(V_O + H) near the interface of amorphous SiO2 with overlying orthorhombic Hf0.5Zr0.5O2(100), 1.8 Å into the orthorhombic Hf0.5Zr0.5O2 from interface 2 / r2SCAN (remark: one site in one model; shallow levels aren't counted; the passivant doesn't stay bonded at the defect; its depth differs with its charge) / lowest-energy charge state with the Fermi level at the valence-band maximum of orthorhombic Hf0.5Zr0.5O2 3 e / stable charge state (EF at CBM of orthorhombic Hf0.5Zr0.5O2) -1 e